wurtzite GaSb, (11$\bar{2}$0) facet, slab thickness = 6.5 Å by revPBE+D3(BJ) (remark: doubtful: it includes the strain energy of another functional's geometry) -> E$_{surf}$ 0.72 J m⁻²
PbCdSe$_2$ (Pmn2$_1$), (1 0 0) facet, slab thickness = 8.1 Å by DFT-PBEsol -> mean nearest-neighbour (NN) spacing 2.647 angstrom, vertical distance between the film's topmost and bottommost nuclei 7.144 angstrom, minimum nearest-neighbour distance 2.534 angstrom
zinc blende AlP, (1 1 0) facet, slab thickness = 15.5 Å by r2SCAN+D3(BJ) -> E$_{vac}$ − E$_{VBM}$ 6.01 eV
Al$_4$SnO$_8$ (C2/m), neutral vacant Al site (4-fold site), 26-atom host supercell by PBE+D3(BJ) -> net spin magnetic moment per cell 3 μB, largest local magnetic moment (spin contribution) 0.610 μB
KRbSn$_2$O$_3$ (R$\bar{3}$m) by DFT-r2SCAN (remark: doubtful: the cell and its end members may not have kept one structure) -> mixing energy relative to Rb$_2$Sn$_2$O$_3$ and K$_2$Sn$_2$O$_3$ in the R$\bar{3}$m structure 1.647 meV atom⁻¹
In$_3$Al$_2$GaN$_6$ (Cm), (0 1 0) facet, slab thickness = 14.9 Å by DFT-PBEsol -> mean nearest-neighbour (NN) spacing 1.937 angstrom, vertical distance between the film's topmost and bottommost nuclei 13.71 angstrom, minimum nearest-neighbour distance 1.811 angstrom
ordered GaAs$_{0.2}$Sb$_{0.8}$ (Imm2) by DFT-PBE (remark: doubtful) -> Debye temperature from elastic wave velocities 259.1 K
MgZnSi2N4 (P21), neutral N vacancy (site 4 of 4), 32-atom cell by HSE06@PBE -> calculated largest eigenvalue gap in the neighborhood of the Fermi level 1.959 eV, calculated E$_{LUMO}$ − E$_{HOMO}$ 1.234 eV, net spin magnetic moment per cell 1 μB, largest local magnetic moment (spin contribution) 0.142 μB
WNbS$_3$Te (P3m1) by PBE+D3(BJ) (remark: doubtful) -> D(E) averaged from about 0.4 eV below to about 0.4 eV above E$_F$ 0.481 states/eV per atom
Be3ZnS2Se2 (R3m) by DFT-PBEsol -> frequency of the lowest Γ-point optical mode (negative values denote imaginary frequencies) 59.54 1/cm
Cd6TeS3Se2 (Cm) by DFT-PBE -> bulk modulus K 46 GPa
ordered K$_{0.75}$Rb$_{0.25}$H (Pm$\bar{3}$m) by DFT-PBE -> E$_f$ -0.31 eV atom⁻¹
ScAg$_2$ (I4/mmm) by DFT (LDA) (remark: doubtful: it includes the strain energy of another functional's geometry) -> E$_f$ -0.32 eV atom⁻¹
TiMoAl$_4$ (C2/m) by PET-OMAD-S (machine-learned potential) -> bulk modulus K 123 GPa
ordered SnS$_{0.5}$Se$_{1.5}$ (Cm) by PBEsol+D3 (remark: doubtful) -> m$_e$* 0.33 mₑ
YScInN$_3$ (Imm2), (1 0 0) facet, slab thickness = 10.0 Å by PBE+rVV10L (remark: doubtful: it includes the strain energy of another functional's geometry) -> E$_{surf}$ 2.27 J m⁻²